DFT results

When Cs2RbS2Se2Ta in Cmm2 is calculated with PET-OMat-S (machine-learned potential), the highest zone-centre vibration of the computed cell is 426.4 cm⁻¹ and the energy relative to the Fmm2 order is -7.655 meV/atom.